r2SCAN molecular dynamics predicts that a recoiling W atom in tungsten disulphide (2H stacking, CN = 6 (S), 150-atom cell, 0 K, cell parameters from r2SCAN+rVV10, launched about 3° from a bond line but away from the bonded atom, 42° off the nearest bond, 47° to c, miss distance 1.3 Å from the S atom 3.8 Å in front) (remark: not checked against measurements) has a total formation energy of the relaxed defects left by a recoil of 20.6 eV of 9.55 eV.
collision-limit rate theory on r2SCAN-D4//ωB97X-D3(BJ) predicts that the protonolysis reaction TiH3Cl(g) + H2(g) → TiH4(g) + HCl(g) (remark: the same calculation in ωB97M-V missed its lab check on rates; no saddle was found, and the real rate may be far lower) has an upper-bound log₁₀[k_∞(100 °C)/(cm³ molec⁻¹ s⁻¹)] of -39.1, an upper-bound log₁₀[k_∞(200 °C)/(cm³ molec⁻¹ s⁻¹)] of -32.7, an upper-bound log₁₀[k_∞(300 °C)/(cm³ molec⁻¹ s⁻¹)] of -28.5 and an upper-bound log₁₀[k_∞(400 °C)/(cm³ molec⁻¹ s⁻¹)] of -25.6.
HSE06 on r2SCAN geometries gives an O atom (bonded to 2 In and 2 Zn; 3.45 Å from the defect) at an O vacancy holding one H (charge +1; as H on metal; the missing O was bonded to 1 In and 3 Zn; nearest metals In at 1.8 Å, Zn at 2.1 Å, Zn at 2.3 Å, Zn at 3.1 Å and Zn at 3.3 Å) in indium zinc oxide (amorphous, 1 In per 1 Zn) (remark: such values missed their lab check; a learned potential made the glass; includes a lasting rearrangement of the glass) an oxygen-17 quadrupolar coupling C_Q of 2.78 MHz.
HSE06 gives an N dangling bond (backed by two Si) with S in place of the N near the interface of Si2N2O on Si(001) (0.4 Å into the amorphous Si2N2O from interface 1) (remark: one site in one model; the defect moves or rebonds away from this site) an integrated spin density in charge state +2 of 0.00 μB, a shortest bond length of the S atom, to Si, charge state +2 of 2.011 Å and an atomic charge of S in the intrinsic atomic orbital basis, charge state +2 of -0.23 e.
optB88-vdW//rev-vdW-DF2 predicts that MoBr4 on the (110) surface of molybdenum precovered with 3.6 C2H5 species per nm² (periodic surface cell of 1.12 square nanometres) (remark: the same calculation in rev-vdW-DF2 missed its lab check on clean surfaces; an adsorbed state may be short-lived) has an adsorption energy E_ads (negative = bound) of -4.86 eV.
PBEsol on HSE06 geometries gives a Si dangling bond (backed by three N) with Al in place of the Si (charge +2; 1.4 Å into the amorphous Si3N4 from the interface; nearest its centre are Al at 0.0 Å, N at 1.8 Å and N at 1.9 Å) in a stack of layer of SiO2 on top of Si3N4 (remark: atoms' shifts narrowly missed their lab check; one small model of the interface; atoms move off their sites) an initial-state Si 2p BE with the defect minus that without it, for one atom 2.9 Å from the defect center of 1.54 eV, an initial-state O 1s BE with the defect minus that without it, for one atom 3.2 Å from the defect center of 1.11 eV, an initial-state Si 2p binding-energy shift caused by the defect (one atom 3.3 Å from the defect's centre, the 4th highest in value of 4 sorts there) of 0.66 eV, an initial-state Si 2p core-level binding-energy shift from the defect, 2-atom mean at 3.3 Å from the defect's centre, sort ranked 3rd highest in value of 4 there of 1.40 eV, a defect-induced Si 2p BE shift without final-state effects (one atom 3.3 Å from the defect center, 2nd highest signed value of the 4 site types there) of 1.47 eV and a defect-induced Si 2p BE shift without final-state effects (one atom 3.3 Å from the defect center, maximum signed value of the 4 site types there) of 1.53 eV.
r2SCAN+rVV10 gives the removal of one surface atom as AlCl3(g) on hydroxylated α-Al2O3(1-102), with 4.1 terminal OH and 4.1 bridging OH per nm², after replacing 8.2 OH per nm² by Cl (in-plane supercell area: 1.22 nm2) (remark: not checked against measurements; a rebuilt layer, which a real surface needn't reach; an upper bound; the starting surface has a lower form) a ΔE_removal at the most favorable site found, with any ligands drawn from the surface of 3.82 eV.
rev-vdW-DF2 gives an ordered monolayer of the phosphonic acid C11H23O3P (R-PO(OH)2 → RPO3H* + H*, R = undec-10-enyl, H* on a surface anion) on pristine AlN(10-10) (molecular coverage 3.24 nm⁻², 1 per periodic cell) (remark: this kind of calculation missed its lab check; protons moved, so the layer isn't quite the equation's product) a monolayer thickness (top atom of the uncoated surface to top atom of the molecules, excluding H) of 11.0 Å.
PBEsol predicts that TiO2 in the rutile structure with B on 1 of the Ti sites and H on 1 of the interstitial sites in 16 formula units (lowest-energy configuration found, relaxed to zero stress, space group P1, parent rutile axes with a ≤ b) (remark: not checked against measurements; the rutile cell can't hold a distortion that may lower it) has a unit-cell dimension a of 4.583 Å, a lattice constant b of 4.641 Å, a lattice parameter c of 2.925 Å, a formula-unit volume of 31.10 Å³ and a maximum deviation of the cell angles from 90° of 0.2 deg.
r2SCAN gives an O atom (bonded to 1 In and 3 Zn; 3.67 Å from the defect) at interstitial H (charge +1; as a hydroxyl; nearest metals Zn at 2.4 Å, Zn at 2.4 Å, Zn at 2.5 Å, Zn at 2.5 Å and In at 3.0 Å) in indium zinc oxide (amorphous, 1 In per 3 Zn) (remark: not checked against measurements; a learned potential made the glass; includes a lasting rearrangement of the glass; without the cell's charged background, about 0.2 eV higher per unit of positive charge; with the core hole its sign may differ) an initial-state contribution to the O 1s binding energy shift from the average over O atoms in the defect-free film of 0.29 eV and an O 1s binding energy shift without final-state effects, relative to the same atom in the absence of the defect of 0.16 eV.
HISS predicts that V_As near the Al2O3/As-terminated GaAs(001) interface (6.5 Å into the GaAs from interface 1, the upper As-terminated (001) face of GaAs against Al2O3, at a site bonded to 4 Ga) (remark: one site in one model; a metastable level in HSE06; the same calculation in HSE06 missed its lab check) has a (+3/+2) charge transition level above the VBM of GaAs of 0.24 eV and a (+1/0) charge transition level above the VBM of GaAs of 1.00 eV.
TASK on r2SCAN geometries predicts that selenium-doped c-BN (F-43m) (Se on 3.12% of N sites, 2.7×10²¹ Se atoms per cm³) (periodic neutral impurities, r2SCAN lattice of the undoped host, spin-orbit coupling neglected) (remark: not checked against measurements) has a free-electron-to-donor ratio n/N_D of 1.
r2SCAN predicts that a Zn atom (with a share of the trapped electrons; neighbours O at 1.96, 2.02 and 2.03 Å; nearest metal Zn at 2.40 Å; 1.83 Å from the defect) at an O vacancy holding one H (charge -1; as H on metal; the missing O was bonded to 4 Zn; nearest metals Zn at 1.6 Å, Zn at 1.8 Å, Zn at 1.8 Å, Zn at 2.3 Å and Zn at 3.1 Å) in amorphous 1:3:6 indium-gallium-zinc oxide (remark: such values missed their lab check; a learned potential made the glass; metals trap two of the electrons, and in HSE06 such forms are almost never as stable as charge +1) has a zinc-67 quadrupolar coupling C_Q of 21.2 MHz and a quadrupole asymmetry parameter η of 0.47.
r2SCAN + T-matrix and Boltzmann transport gives the Ba_In defect in cubic indium(III) phosphide (F-43m) (charge state -1, free-carrier scattering neglected) (remark: this method missed its lab check on dopants that give free carriers; the defect's scattering is probably a little low; rough, as an atom is too loosely held to be harmonic; its structure depends on the supercell's size) a lattice heat conductivity for 1 × 10¹⁷ defects per cubic centimetre at 300 K of 63.6 W/(m K), a κ_lat(300 K) at a defect concentration of 1×10¹⁸ cm⁻³ of 59.8 W/(m K), a lattice heat conductivity for 1 × 10¹⁹ defects per cubic centimeter at 300 K of 42.5 W/(m K), a κ_ph (T = 300 K, N_def = 1 × 10²⁰ cm⁻³) of 18.1 W/(m K) and a phonon thermal conductivity at 300 K and a defect density of 1 × 10²¹ cm⁻³ of 5.72 W/(m K).
HSE06 predicts that the Mg_Zr defect in baddeleyite (zirconium oxide) (spin state with total moment 1 μB for defect charge +1 and 0 μB for defect charge 0) (remark: the same atoms are lower as another defect; such energies were too low in their lab check) has a vertical emission energy for radiative electron capture at charge state +1 of 3.11 eV.
r2SCAN+rVV10 predicts that the reaction Zr-O + H2 → Zr-H + H-O of one molecule with one Zr-O bond in Zr2Al2O7 glass (encounter complex at a typical 2.17 Å bond, attacked Zr 7-fold coordinated by O, leaving O bound to 1 Al and 2 Zr at 97° and 107° to the bond) (remark: a learned potential made the glass) has a separation between the Zr under attack and the departing O of 2.18 Å, a d(Zr–H) between the attacked atom and the attacking atom from the molecule of 4.06 Å, a d(H_attacking–H_transferred) of 0.75 Å and an internuclear distance r from the migrating H to the leaving-group O of 2.13 Å.
RPBE ΔSCF on r2SCAN+rVV10 geometries gives a surface Al atom (bonded to 8 Al, and to F of the adsorbate; level with the adsorbate-free surface's top heavy atom) beside the adsorbed product of the step WF5* → WF4* + F* (earlier: WF6 dissociates at its bond to F) on adsorbate-free Al(111) (θ = 0.91 nm⁻²) (remark: its lab check passed, but had no case like this; not fully relaxed in its magnetic state; may be in another magnetic state; the product may have lower forms) an E_B(Al 2p3/2) (E_F = 0, calibrated to one experimental line) of 73.31 eV and a ΔBE(Al 2p3/2) vs. the substrate peak of 0.67 eV.
RPBE//rev-vdW-DF2 predicts that Si2Cl6* → 2 SiCl3* on Si-terminated TaSi2(10-12) with 11.8 nm⁻² of preadsorbed Si (periodic surface cell of 1.53 square nanometres) has an apparent activation barrier, referenced to the gas-phase reactant of 2.86 eV and a transition-state energy relative to that on the clean surface, both referenced to the gas phase of 1.19 eV.
vdW-DF2 predicts that 1,3-dimethylimidazol-2-ylidene adsorbed on TiN(111), with a full layer of O in the places of the next N, and H on one O in three (coverage 1.08 per nm², reacted: C5H9N2 (with H from the surface, unbound)) (remark: an idealized termination) has a min. d(C–H), adsorbate C to surface H of 1.07 Å.
RPBE//rev-vdW-DF2 gives the reaction Al(CH3CH(CH2)CH3)3* → Al(CH3CH(CH2)CH3)2* + CH3CH(CH2)CH3* on Al-terminated RuAl(100) precovered with 1.2 chd per nm² (1.61 nm² cell, chd: 1,3-cyclohexadiene) (remark: the path may rise further; any barrier to entering the layer is left out; only an estimate, as no saddle converged) an apparent activation barrier, referenced to the gas-phase reactant of 1.02 eV.
LAK on r2SCAN geometries gives an O atom (bonded to 2 In, 1 Ga and 1 Zn at 1.92 to 2.52 Å) in amorphous InGaZnO4 (cooled at 3 K/ps) (defect-free, quenched sample 6) (remark: such values missed their lab check; a learned potential made the glass) an oxygen-17 quadrupolar coupling C_Q of -2.35 MHz.
HSE06 at r2SCAN's lattice predicts that F on O's site next to interstitial H in alpha-SnO (P4/nmm) (charge 0, C2 but nearly C2v symmetry) has a mean separation of the defect's hydrogen atom from 2 neighbouring tin atoms of 1.935 Å and a mean separation of the defect's fluorine atom from 2 neighbouring tin atoms of 2.146 Å.
DD-PBE0 on r2SCAN+rVV10 geometries gives a perovskite (BaZrO3)_8 cell with 1 O missing and Ba occupying 1 of the Zr positions (energetically preferred among sampled configurations, mechanically free, P1 structure) (remark: not checked against measurements) a calculated bandgap energy of 4.88 eV.
ωB97M-V/SMD//B3LYP-D4 with 12 explicit outer waters and a learned potential's vibrations gives the aqueous conversion of [MoO(C5H7O2)(OH)2(H2O)] (octahedral, doublet, ligand bound by 2 carbonyl O) to [MoO(C5H7O2)(OH)2] (square pyramidal, doublet, ligand bound by 2 carbonyl O) (balanced by liquid water; ligand, in any protonation state: acetylacetonate) (remark: not checked against measurements; unsure by about 10 kJ/mol) a Gibbs energy change under standard-state conditions at 25 °C of 32.0 kJ mol⁻¹.